Task: estimate the r²SCAN result for the (010) surface of YPd5Ag2Hg2 in Cmmm.
Answer: surface energy per unit area 0.70 J m⁻²

Q: What does r²SCAN+rVV10 give for GaTe in P-3m1?
A: The mass density is 5.38 g/cm³ and the cohesive energy per atom is 3.18 eV/atom.
Experimentally, GaTe (monoclinic, C2/m) has a density of 5.44 g/cm³.